DFT results

HSE06 run on Y2Sc4InN7 [C2/m], neutral N vacancy (next to 5 Sc and 1 Y), 42-atom cell, from the pure elements (remark: doubtful: it includes the strain energy of another functional's geometry) finished: E_f = 3.76 eV
PBEsol+DMFT run on trigonal Cu2Ni7 [P-31m], neutral nickel vacancy (V_Ni) (next to 6 Cu and 6 Ni), 27-atom cell finished: largest long-lived d-shell local moment in the paramagnetic state = 0.388 μB, largest instantaneous d-shell magnetic moment = 1.036 μB
rVV10 run on NaO2 [Pa-3], (110) surface, 7.7 Å film finished: ionisation energy = 3.94 eV
PBEsol run on YScSi [I4/mmm], (001) surface, 7.6 Å film finished: work function φ = 2.70 eV
r2SCAN run on monoclinic Ag2GeTe3 [Cm], neutral interstitial silver (Ag_i), 30-atom cell finished: N(E) within ~0.4 eV of EF = 0.226 states/eV per atom
r2SCAN run on tetragonal Hf2MgZr [P4mm], calcium-on-magnesium substitution (Ca_Mg), 1 in 9 (remark: doubtful: the k-mesh, or the interpolation on it, may be too coarse) finished: unit-cell parameter a = 3.116 Å, lattice constant c = 9.508 Å, average distance from the dopant site to its 12 nearest neighbors = 3.334 Å
PBEsol+SOC run on CdO [Fm-3m] finished: N(E) within ~0.2 eV of EF = 0.247 states/eV per atom, average vF = 2.265 10⁵ m/s
HSE06 run on PdNi2B [Cmcm], (010) surface, 8.3 Å film finished: calculated band gap = 0.00 eV
PBEsol run on WP2 [C2/m], Sc substituting for W, 16.7% Sc (remark: doubtful: the average over energy may be far from the value at the Fermi level itself, and can even change the other way) finished: N(E) within ~0.4 eV of EF = 0.312 states/eV per atom
vdW-DF3-opt2 run on cubic InPt4Sr [F-43m], thallium-on-indium substitution (Tl_In), 1 in 4 (remark: doubtful: it includes the strain energy of another functional's geometry) finished: substitution energy = 0.32 eV
r2SCAN run on BaV2CoO8 [P-3], (10-10) surface, 4.5 Å film finished: electron affinity = 6.60 eV
r²SCAN+rVV10 run on tetragonal RhTaZr2 [P4/mmm], (110) slab, 9.3 Å film finished: work function φ = 4.12 eV
PBEsol+DMFT run on orthorhombic O7SrV3 [Pmmn] finished: largest long-lived d-shell local moment in the paramagnetic state = 1.016 μB, largest instantaneous d-shell magnetic moment = 1.604 μB
HISS run on tetragonal HfPdZr2 [P4/mmm], neutral antisite palladium on the zirconium sublattice (Pd_Zr), 32-atom cell finished: N(E) within ~0.4 eV of EF = 0.737 states/eV per atom
r2SCAN run on monoclinic AsN2S2Y6 [C2/m] finished: unit-cell parameter a = 6.424 Å, b lattice parameter = 11.30 Å, lattice constant c = 6.554 Å
MVS run on trigonal Sn5Te7 [P-3m1], antimony-on-tin substitution (Sb_Sn) (site 3 of 3), 5% Sb finished: N(E) within ~0.4 eV of EF = 0.414 states/eV per atom
HSE06 run on monoclinic Al2O7V2 [C2/c], neutral oxygen vacancy (Vac_O) (site 3 of 4), 44-atom cell finished: calculated width of the largest electronic gap close to EF = 0.934 eV, calculated electronic gap between occupied and empty levels = 0.178 eV, total spin magnetic moment of the cell = 10 μB, highest spin magnetic moment among all atomic sites = 1.397 μB
rSCAN run on Ga3Al3N2P4 [Pm] finished: calculated width of the largest electronic gap close to EF = 0.617 eV, calculated electronic gap between occupied and empty levels = 0.617 eV
r2SCAN run on Ba2CdBi2 [Cmc21], neutral Cd vacancy, 30-atom cell finished: mean outward displacement of first-shell atoms from the defect site = 0.086 Å, largest host-atom relaxation distance = 0.344 Å
PBEsol run on trigonal BaS3Y2 [P-3m1], (10-10) slab, 3.4 Å film finished: work function φ = 3.73 eV
r2SCAN run on rhombohedral ordered AlAs0.6Sb0.4 [R3m], germanium-on-arsenic substitution (Ge_As) (site 1 of 3), 1 in 21 finished: unit-cell parameter a = 4.144 Å, lattice constant c = 51.24 Å, average distance from the dopant site to its 4 nearest neighbors = 2.451 Å, relative variation of the volume per atom = -0.051 %
r2SCAN run on tetragonal Ag3Cu [P4/nmm], neutral silver vacancy (V_Ag) (site 2 of 3), 32-atom cell finished: mean outward displacement of first-shell atoms from the defect site = -0.028 Å, largest host-atom relaxation distance = 0.047 Å
r²SCAN+D3(BJ) run on tetragonal Hf4Se3Ta4Te [I4mm] finished: volume per atom = 20.7 A^3/atom
rigid-ion Morse (force field) run on Ca2Ge3O8 [C2/m] finished: compression modulus = 149 GPa